Computed values

tetragonal Pb2OF2(100) surface in P42/nmc, #137, 8.2 Å thick by LDA -> calculated direct band gap 3.503 eV